| formula | system | theory | remark | result |
|---|---|---|---|---|
| O-site vacancy in amorphous quaternary In–Ga–Sn–O, In:Ga:Sn = 1:1:1 | mean of the values at the individual sites | r2SCAN meta-GGA | a learned potential made the glass; not checked against measurements | lowest single-hop barrier (charge +2, the vacancy moves) 0.76 eV |
| Cl-doped amorphous In-Ga-O (one Cl_O, In:Ga = 3:1) | mean of the values at the individual sites | HSE06 (relaxed in HSE06) | a learned potential made the glass; not checked against measurements; a lower hop is often missed; one hop doesn't show how mobile it is | lowest single-hop barrier (charge +1, Cl moves to another place) 1.29 eV |
| H interstitial in 2:2:1 (In:Ga:Zn) amorphous In-Ga-Zn oxide | 3-site average, hydroxyl O surrounded by 1 In and 1 Zn | HSE06 hybrid DFT | a learned potential made the glass; not checked against measurements | lowest single-hop barrier (charge +1, the proton moves to another O) 0.56 eV |
| Cl interstitial in 1:3:6 (In:Ga:Zn) amorphous In-Ga-Zn oxide | mean of the values at the individual sites | r2SCAN meta-GGA | a learned potential made the glass; not checked against measurements; a lower hop is often missed; one hop doesn't show how mobile it is | lowest single-hop barrier (charge -1, Cl moves to another place) 1.35 eV |
| doubly H-occupied O vacancy in low-density a-InGaZnO4, ρ = 4.75 g cm⁻³ | mean of the values at the individual sites | HSE06 hybrid DFT | a learned potential made the glass; not checked against measurements | lowest single-hop barrier (charge 0, H moves among the metals) 0.79 eV |
| amorphous indium titanium oxide (In:Ti = 5:1 in atomic ratio) with interstitial hydrogen | mean of the values at the individual sites | r2SCAN meta-GGA | a learned potential made the glass; not checked against measurements; only 6 of 18 sites gave a value | lowest single-hop barrier (charge -1, from H on metal to a hydroxyl) 0.93 eV |
| F-doped amorphous Ga-Zn-O (one F_O, Ga:Zn = 1:1) | mean of the values at the individual sites | HSE06 hybrid DFT | a learned potential made the glass; not checked against measurements; a lower hop is often missed; one hop doesn't show how mobile it is | lowest single-hop barrier (charge +1, F moves to another place) 1.57 eV |
| F on O's site in amorphous In-Ga-Zn oxide (In:Ga:Zn = 2:3:1) | mean over sites | r2SCAN meta-GGA | a learned potential made the glass; not checked against measurements; a lower hop is often missed; one hop doesn't show how mobile it is | lowest single-hop barrier (charge +1, F moves to another place) 1.53 eV |
| interstitial O in amorphous In2O3 | mean over sites | DD-PBE0 | a learned potential made the glass; not checked against measurements; it may sooner change its charge at most sites; a lower hop is often missed | lowest single-hop barrier (charge -2, the spare oxide ion moves on) 0.86 eV; lowest single-hop barrier (charge 0, the O-O bond passes to another pair of O) 1.36 eV |
| amorphous indium zinc oxide (In:Zn = 1:5 in atomic ratio) with interstitial oxygen | mean of the values at the individual sites | HISS | a learned potential made the glass; not checked against measurements; it may sooner change its charge at most sites; a lower hop is often missed | lowest single-hop barrier (charge -2, the spare oxide ion moves on) 1.15 eV; lowest single-hop barrier (charge 0, the O-O bond passes to another pair of O) 1.71 eV |
| interstitial chlorine in amorphous Ga2O3 | mean of the values at the individual sites | HSE06 hybrid DFT | a learned potential made the glass; not checked against measurements; a lower hop is often missed; one hop doesn't show how mobile it is | lowest single-hop barrier (charge -1, Cl moves to another place) 1.80 eV |
| amorphous indium zinc oxide (In:Zn = 2:1 in atomic ratio) with interstitial oxygen | mean of the values at the individual sites | HSE06 hybrid DFT | a learned potential made the glass; not checked against measurements; it may sooner change its charge at most sites; a lower hop is often missed | lowest single-hop barrier (charge -2, the spare oxide ion moves on) 0.96 eV; lowest single-hop barrier (charge 0, the O-O bond passes to another pair of O) 1.44 eV |